{"formula": "Ag5/H-Si(111), with one H on every top Si atom", "case": "putative global minimum, unreacted with the surface", "xc": "r2SCAN+rVV10", "remark": "this method missed its lab check; rests on an intact structure that is metastable against reacting with the surface; the flat form isn't level", "detachment energy of one atom to an isolated adatom [eV]": 1.40}
{"formula": "monoclinic ZrO2", "sg": "P21/c", "case": "Mo on Zr's site, charge +2, atom: O with 1 Mo at 1.83 Å and 2 Zr at 2.25 to 2.31 Å, 1.8 Å from the defect", "xc": "HSE06 ΔSCF on r2SCAN geometries", "remark": "such values missed their lab check", "O 1s binding energy shift with respect to the corresponding site in the pristine bulk [eV]": 1.47, "ΔE_B(O 1s) relative to the perfect-crystal O site average [eV]": 1.22}
{"formula": "wurtzite Al0.67Sc0.33N carrying Mg on the cation sublattice at 4.17% site occupancy and O on the anion sublattice at 4.17% site occupancy", "case": "fully relaxed, single Al30Sc16Mg2N46O2 SQS, single domain", "xc": "DFT-HSE06", "remark": "not checked against measurements", "piezoelectric stress constant e33 [C/m2]": 2.87, "piezoelectric stress constant e31 [C/m2]": -0.79, "piezoelectric stress constant e15 [C/m2]": -0.22, "effective thin-film piezoelectric coefficient e31,f [C/m2]": -2.87}
{"formula": "AlN(0001) fully covered by NH2 and NH3 in a 3:1 ratio, one per top Al site", "case": "reaction N-H* + MoO2Cl2 → N-MoO2Cl* + HCl, surface cell area 1.00 nm², p = 10 Pa", "xc": "transition-state theory on HSE06-D3(BJ)//r2SCAN+rVV10", "remark": "not checked against measurements; other bonds change too; the adsorbed by-product has given its proton to another atom; the polar slab has an unscreened field", "activation energy from the local Arrhenius slope for gaseous product desorption at 250 °C [eV]": 0.86, "log10 of the first-order rate constant for desorption of the gaseous product in s⁻¹ at 250 °C": 8.3}
{"formula": "perovskite-phase SrTiO3 with 1 indium and 1 niobium co-substituted for titanium in every 4 formula units", "case": "lowest-energy configuration found, zero stress, space group P1, pseudocubic axes a ≤ b ≤ c, single-domain response at 0 K and constant strain", "xc": "r2SCAN+rVV10 with PBEsol's Born charges and ε∞", "remark": "this method missed its lab check; functionals disagree on how polar it is; the cell is polar, so this may be a frozen ferroelectric's response; omits the quantum motion that keeps real SrTiO3 non-polar", "average total (electronic + ionic) dielectric constant": 93.8, "a-axis static dielectric constant": 62.0, "zero-frequency dielectric constant for E ∥ b": 72.7, "static dielectric constant along c": 147}
{"formula": "amorphous In-Ga-Zn oxide (In:Ga:Zn = 1:3:2)", "case": "O atom (bonded to 2 Ga and 1 Zn at 1.83 to 1.99 Å) (the lower in coupling of 2 such), defect-free, quenched sample 4", "xc": "DFT-r2SCAN", "remark": "such values missed their lab check; a learned potential made the glass", "¹⁷O quadrupole coupling constant (C_Q) [MHz]": 2.96, "η_Q": 0.85}
{"formula": "reaction IrF6(g) + 6 AlCl3(g) + 3 H2(g) → Ir(s) + 6 AlCl2F(g) + 6 HCl(g)", "xc": "RPBE//rev-vdW-DF2", "remark": "this method missed its lab check, putting depositions too far uphill", "reaction energy (electronic) [eV]": -7.27, "reaction free energy at 200 °C with each gas at 1 bar [eV]": -9.07, "reaction free energy at 300 °C with each gas at 1 bar [eV]": -9.45, "reaction free energy at 400 °C with each gas at 1 bar [eV]": -9.83}
{"formula": "4H-SiC", "sg": "P63mc", "case": "La on C's site, on the 2b site with 4 Si neighbours at a mean 1.88 Å", "xc": "r2SCAN with HSE06 band edges", "remark": "less sure for a partly filled d or f shell; a charge may not be stable; the host's gap may be too narrow; this method missed its lab check", "double donor level (+2/+1) above E_v [eV]": 1.78, "double donor level (+2/+1) below E_c [eV]": 1.35, "donor level (+1/0) above E_v [eV]": 2.00, "donor level (+1/0) below E_c [eV]": 1.14}
{"formula": "pseudomorphically strained Zn thin film on an adsorbate-free ZrN(100) substrate", "xc": "RPBE", "remark": "the same calculation in r2SCAN+rVV10 missed its lab check on wetting", "energy change per atom on transferring metal from its unstrained bulk to monolayer 1 (negative when it wets) [eV]": 0.38, "change in surface energy on adding the first monolayer, relative to the bulk metal [J/m^2]": 0.59, "E_b per atom at 1 ML vs. free atoms (positive = bound) [eV]": 0.36}
{"formula": "amorphous SiO2 with 4.1 OH/nm²", "case": "reaction O-H* + MoO2Cl2 → O-MoO2Cl* + HCl at a full inhibitor layer of 2,2,6,6-tetramethyl-3,5-heptanedione (enol) (bound by Hthd + OH* → C11H19O2* + H2O; 1.4 per nm²), surface cell area 1.45 nm², p = 10 Pa", "xc": "transition-state theory on r2SCAN+rVV10", "remark": "not checked against measurements; one patch of a glass that a learned potential made; the reference layer relaxed to a lower form; the slab has a lower form; with estimated vibrations", "log10 of net reaction events per site per second at 250 °C, disregarding competing reactions": -2.0, "log10 of net reaction events per site per second at 400 °C, disregarding competing reactions": -1.6, "log10 of net reaction events per site per second at 550 °C, disregarding competing reactions": -1.4}
{"formula": "bare Mo(110) surface", "case": "reaction HfCl4 → HfCl3* + Cl* at a full inhibitor layer of (dimethylamino)trimethylsilane (bound by SiMe3(NMe2) → SiC5H14N* + ½ H2; 2.0 per nm²), less one molecule per cell,, 1.54 nm² supercell", "xc": "optB88-vdW//r2SCAN+rVV10", "remark": "not checked against measurements", "E_TS relative to the separated reactants [eV]": -2.99, "activation energy from the adsorbed state [eV]": 0.13, "ΔE‡ shift of the TS level by the inhibitor (inhibited − uninhibited, best site on each) [eV]": -0.23, "energy change of reaction from isolated reactants to adsorbed products [eV]": -3.05}
{"formula": "otherwise H-covered Si(001)-2×1 with rebonded SB steps", "case": "reaction Si2H6(g) → SiH3* + SiH3* (dissociative adsorption; SiH3 goes to the Si atom and SiH3 to the Ge atom) at two neighbouring rebonded atoms at a step's foot (bare Si and bare Ge), 4.73 nm² cell", "xc": "r2SCAN+rVV10", "d_Si-Si (new bond, final state) [Å]": 2.34, "r(Si-Ge), bond formed, in the product geometry [Å]": 2.38}
{"formula": "anatase TiO2 with 1 Er for Ti and 1 F for O in 8 formula units", "case": "lowest arrangement found, stress-free, space group Cm, the ideal anatase cell's axes a ≤ b", "xc": "DFT (LDA)", "remark": "not checked against measurements; functionals disagree on whether it's polar; includes local shifts around the defects", "mean polar off-centring of titanium along the a axis [Å]": 0.012, "average b-axis polar displacement of titanium atoms [Å]": 0.000, "avg. Ti polar shift ∥ c [Å]": 0.052}
{"formula": "I in place of one Si atom 0.3 Å below the Si-terminated C49-TiSi2(021) surface", "case": "axes a < c < b, I relaxes off the site", "xc": "rev-vdW-DF2", "remark": "the real surface would probably be partly covered by its own adatoms", "h_I above the clean-surface top atomic plane [Å]": 0.54, "I displacement from the ideal lattice site [Å]": 0.83, "r(I–nearest Ti) [Å]": 3.02, "r(I–nearest Si) [Å]": 3.22, "AIM atomic charge q_I [e]": -0.46, "max. host atom displacement [Å]": 0.13}
{"formula": "non-crystalline Al2O3 layer over a non-crystalline InGaZnO4 underlayer", "case": "O atom (bonded to 3 Al at 1.78 to 1.89 Å; 2.9 Å from the defect's centre; 5.3 Å into the amorphous Al2O3 from the interface) at an O vacancy with added Cl (charge +1; 5.2 Å into the amorphous Al2O3 from the interface) in a stack", "xc": "HSE06 ΔSCF", "remark": "atoms' shifts narrowly missed their lab check; one small model of the interface; the band offset between the layers probably has the wrong sign", "O 1s binding energy shift relative to the average inside the defect-free amorphous InGaZnO4 [eV]": 1.27}
{"formula": "pair of neutral Ar and Lu atoms in vacuum", "case": "lowest state found, referenced to the free atoms", "xc": "scalar-relativistic LDA", "remark": "not checked against measurements", "pair interaction energy at an interatomic distance of 3.5 Å [eV]": -0.066}
{"formula": "InGaZnO4 in the amorphous state", "case": "Zn atom (neighbours O at 1.92, 1.92, 2.09 and 2.32 Å; nearest metal Zn at 2.83 Å; 2.21 Å from the defect) at an O vacancy (charge +1; the missing O was bonded to 1 In, 1 Ga and 2 Zn; nearest metals Ga at 1.9 Å, Zn at 2.2 Å, Zn at 2.3 Å, In at 2.4 Å and Zn at 3.3 Å)", "xc": "HSE06 on r2SCAN geometries", "remark": "a learned potential made the glass; it may ionize in a larger cell; this form is never the stable one in HSE06", "s-projected atomic spin population (PAW sphere) [electrons]": 0.008, "p component of the local spin magnetization in the PAW sphere [electrons]": 0.013, "d-orbital spin population in the atom's PAW sphere [electrons]": 0.012}
{"formula": "baddeleyite-type HfO2", "case": "As-for-Hf substitution, in the q = -1 charge state", "xc": "DFT-PBEsol", "d_NN(As–O) [Å]": 1.86, "spring constant for stretching between arsenic and the closest oxygen atom [eV/Å²]": 8.3, "distance between As and its 2nd closest neighboring O atom [Å]": 1.88, "As–O stretching force constant for the 2nd nearest O atom [eV/Å²]": 7.3, "separation between arsenic and its 3rd closest neighbouring oxygen atom [Å]": 1.91, "As–O stretching force constant for the 3rd nearest O atom [eV/Å²]": 6.5}
{"formula": "a bilayer of GaSe-type In2SSe (Se-In-In-S from the bottom) on InSe in AbbA BccB stacking", "case": "sites lettered from the bottom, anions in capitals, strained to a common lattice", "xc": "HSE06 on r2SCAN+rVV10 geometries", "remark": "not checked against measurements", "valence band edge vs. the vacuum level above the top surface (at 0.19 of the way along Γ→K) [eV]": -6.415, "VBM weight on layer 1 from the bottom [%]": 50, "VBM weight on layer 2 from the bottom [%]": 50, "CBM at Γ vs. vacuum (top surface) [eV]": -4.479, "layer-projected weight of the conduction band minimum (CBM) on layer 1 from the bottom [%]": 34, "layer-projected weight of the conduction band minimum (CBM) on layer 2 from the bottom [%]": 66}
{"formula": "Ge-doped o-ZrO2 (Pca2₁) at 6.25% of the cation sites, with the dopants layered in successive adjacent cation planes perpendicular to b", "case": "Zr30Ge2O64 cell at zero stress, most favorable ferroelectric switching path found without constraints in 32 formula units", "xc": "r2SCAN+rVV10", "remark": "not checked against measurements; the path passes a structure below both polar states", "polarisation switching barrier [meV per formula unit]": 0.2}
{"formula": "aqueous-phase scission of the germanium–oxygen bond in GeF3-OGe(OH)3 (a molecular model for GeO2) by HCl", "case": "3 additional explicit water molecules, 1 M preassociated etchant, alternative associative pathway, not the lowest path found", "xc": "ωB97M-V/SMD//B3LYP-D4", "remark": "this method missed its lab check; rough, as a constrained structure stands in for a saddle", "Gibbs energy of activation at 25 °C taken as the largest increase from the reactants or any preceding minimum [kJ mol⁻¹]": 24.8}
{"formula": "lanthanum-doped wurtzite GaN (33.3% of cation sites)", "case": "(0001) film, ε_xx = ε_yy = -2%, single SQS cell (Ga32La16N48)", "xc": "DFT-r2SCAN", "remark": "not checked against measurements", "longitudinal acoustic velocity along c (open circuit) [km s⁻¹]": 5.81}
{"formula": "intermediate in the aqueous cleavage of the Si-H bond of Si(GeH3)F2-H (a cluster model of SiGe) by water", "case": "3 further explicit waters, in pure water, associative path; at this point: adduct", "xc": "ωB97M-V/SMD//B3LYP-D4", "Si(central)–H(leaving) Wiberg index": 0.86, "IAO atomic charge at the Si centre [e]": 1.36, "IAO charge q(H) of the leaving atom [e]": -0.22, "Wiberg bond index (WBI) for the new Si-O bond": 0.65}
{"formula": "gaseous GaF3(py)⁻", "case": "doublet, anion of: trifluoro(pyridine)gallium", "xc": "ωB97X-D3(BJ)", "zero-point vibrational energy [eV]": 2.559}